Computed values

LC-ωPBE-D3(BJ)/SMD//B3LYP-D4 predicts that the aqueous cleavage of the Si-Si bond of Si(SiH3)F2-SiH3 (a cluster model of silicon) by water (helped by ethylenediamine) (3 further explicit waters, etchant at 1 mol/L, associative path) (remark: this method missed its lab check) has a Gibbs free energy of association of the separated reactants into the reactant complex at 25 °C of 24.0 kJ/mol, an activation free energy ΔG‡ from the isolated reactants to TS1 at 25 °C (H transfer with formation of the Si-O bond) of 28.2 kJ/mol, a Gibbs energy change from the separated reactants to the first intermediate (adduct) at 25 °C of -35.5 kJ/mol, a ΔG of the second intermediate vs. separated reactants (adduct, 25 °C) of -14.7 kJ/mol, a Gibbs energy of the third transition state relative to the separated reactants (Si-Si breaks, 25 °C) of 13.7 kJ/mol and a relative Gibbs energy of IM3 at 25 °C (bond broken, new group bound to the center, separated reactants = 0) of -3.2 kJ/mol.

ωB97M-V//ωB97X-D3(BJ) gives the gas-phase electron-impact dissociative ionization C3F6 + e⁻ → CF3CCF2⁺ (rearranged) + F + 2e⁻ (parent molecule: hexafluoropropene) a thermodynamic threshold energy at 0 K of 12.78 eV.

HSE06 on r²SCAN geometries gives an In atom (neighbours O at 2.06, 2.08, 2.09, 2.12 and 2.17 Å; nearest metal Ga at 3.13 Å; 4.52 Å from the defect) at an O vacancy (charge +1; the missing O was bonded to 3 Ga; nearest metals Ga at 1.7 Å, Ga at 2.7 Å, Ga at 2.7 Å, Ga at 3.2 Å and Ga at 3.3 Å) in amorphous In-Ga oxide (In:Ga = 1:5) (remark: not checked against measurements; a learned potential made the glass; this method's Ga and In couplings were 30 to 70% too small in two measured radicals; the isotropic part lacks core polarization; this form is never the stable one in HSE06) an isotropic ¹¹⁵In HFCC of 215 MHz, a ¹¹⁵In hyperfine interaction along the principal axis of weakest coupling of 210 MHz, a middle eigenvalue of the In-115 hyperfine matrix (ordered by magnitude) of 210 MHz and a largest-magnitude principal value of the ¹¹⁵In hyperfine tensor of 226 MHz.

RPBE//rev-vdW-DF2 predicts that H adatom on Rh(111) precovered with 6.0 CH3C per nm² (slab area 1.01 × 10⁻¹⁴ cm² per cell) (remark: the same calculation in rev-vdW-DF2 missed its lab check on clean surfaces) has a reaction energy of formation from gaseous H2 of -0.34 eV and an adsorption energy difference from the bare surface (positive if weaker) of 0.04 eV.

PBEsol ΔSCF on r²SCAN+rVV10 geometries predicts that a surface O atom (bonded to Si, and to Mo of the adsorbate; level with the adsorbate-free surface's top heavy atom) beside the adsorbed product of the step O-H* + MoO2Cl2 → O-MoO2Cl* + HCl on 4H-SiC(0001), with one OH on each top Si atom (coverage 1.02 per nm²) (remark: its lab check passed, but had no case like this; an idealized termination; the product may have lower forms) has an O 1s core-level binding energy (CLBE, from the surface's pre-adsorption vacuum level, aligned to one measured peak) of 535.63 eV.

r2SCAN gives InAs (F-43m) with Cd on 3.7% of the In sites (6.6×10²⁰ cm⁻³) (periodic array of neutral dopants, at the undoped r2SCAN+rVV10 lattice, no spin-orbit coupling) (remark: the same calculation in HSE06 missed its lab check) an upward shift of the absorption onset energy of 0.416 eV, a hole conductivity effective mass of 0.486 m_0 and a Drude plasma frequency of 1.37 eV.

r2SCAN predicts that N on O's site in amorphous InGaZnO4 (cooled at 3 K/ps) (at an O site originally bonded to Ga at 1.84 Å, In at 2.06 Å, In at 2.12 Å, Fermi level at the conduction band minimum, against ½N2 and ½O2) (remark: a learned potential made the glass; not checked against measurements, and a related check on crystals missed; one site in one model) has an energy of formation for charge state +1 of 5.46 eV and an energy of formation for charge state -1 of 3.96 eV.

r²SCAN+rVV10 predicts that monoclinic (P21/c) ZrO2 with La on 12.5% of the cation sites, Si on 6.25% of the cation sites and compensating vacancies on 3.12% of the O sites (stress-free, one quasi-random Zr26La4Si2O62 cell) (remark: not checked against measurements) has a minimum pseudocubic lattice parameter of 5.228 angstrom, a length of the middle pseudocubic axis of 5.249 angstrom and a max(a_pc, b_pc, c_pc) of 5.355 angstrom.

DD-PBE0 predicts that an interstitial H2 molecule in amorphous In-Ga-Zn oxide (In:Ga:Zn = 1:1:2) (remark: a learned potential made the glass; not checked against measurements) has a H2 dissociation barrier standard deviation (lowest single hop to M–H + OH, over sites next to voids, defect charge 0) of 0.07 eV and a standard deviation across sites next to voids of the minimum single-jump diffusion barrier of H2 (q = 0) of 0.44 eV.

r²SCAN-D4/SMD//B3LYP-D4 predicts that the aqueous cleavage of the Si-N bond of Si(NH2)2F-NHSiH3 (a cluster model of silicon nitride) by HF (2 further explicit waters, etchant at 1 mol/L, associative path) (remark: this method missed its lab check; the vibrations don't confirm a saddle) has a Gibbs energy at 25 °C of the fifth transition state, in which the silicon–nitrogen bond breaks, measured from the separate reactants of -41.9 kJ/mol.

PBE0-D3(BJ)//ωB97X-D3(BJ) gives gas-phase Br⁺ formation via e⁻ + ReBr → Re + Br⁺ + 2e⁻ (remark: not checked against measurements; includes a large, rough spin-orbit shift; a ground state's spin is unsure) a thermodynamic threshold energy at 0 K of 14.64 eV.

B2GP-PLYP-D3(BJ)//ωB97X-D3(BJ) gives gaseous iPr-amd (name: the neutral radical of the N,N'-diisopropylacetamidinato ligand) (remark: not checked against measurements) a vertical ionization potential of 8.55 eV, a first adiabatic ionization energy (cation relaxes to a rearranged structure) of 5.38 eV, an E(neutral) − E(anion) with both at the neutral equilibrium geometry of 1.84 eV and a vertical detachment energy of the anion of 2.12 eV.

r2SCAN gives the Sc-rich antiphase boundary on (1 0 1) with displacement vector 1/2[1 -1 0] in L12 Al3Sc a distance from the center of the largest interstitial hole to the nearest nucleus of 2.06 angstrom.

r²SCAN with HSE06 band edges predicts that Si substituting for Mg in rutile MgF2 (P42/mnm, #136) (μ_i = μ_i(pure element) for every species) (remark: an unsure finite-size correction; not checked against measurements) has a formation energy with the Fermi level at midgap of 3.10 eV and a lowest-formation-energy charge state at midgap of 2 e.

r2SCAN predicts that interstitial Ir in monoclinic HfO2 (P21/c) (net spin 1 μB at charge 0 and 0 μB at charge -1, in a metastable form at charge -1) (remark: one charge is never the lowest (negative U); the host also self-traps holes; such values missed their lab check) has an emission linewidth at 0 K for hole capture by the -1 charge state of 0.49 eV.

CCSD(T)//ωB97X-D3(BJ) predicts that gaseous IrF2 (name: iridium difluoride) (remark: not checked against measurements; includes a large, rough spin-orbit shift) has an E(neutral) − E(anion) with both at the neutral equilibrium geometry of 2.71 eV and a vertical detachment energy of the anion of 2.85 eV.